Task: estimate the PBEsol on HSE06 geometries result for a substitutional Ir impurity at the Ga site in GaN (charge -1, spin 3/2, about C3v symmetry, nucleus: Ga with 4 N at 1.93 to 1.95 Å, 6.38 Å from the atom with the most spin, mean of 6 alike) (remark: the sign means little, as η is near 1).
Answer: quadrupole coupling eQVzz/h of ⁶⁹Ga -3.76 MHz